tetragonal InHg<sub>2</sub>Au<sub>2</sub>Pd<sub>9</sub>Sb<sub>2</sub> (P4mm) by r²SCAN -> formation energy per atom -0.31 eV/atom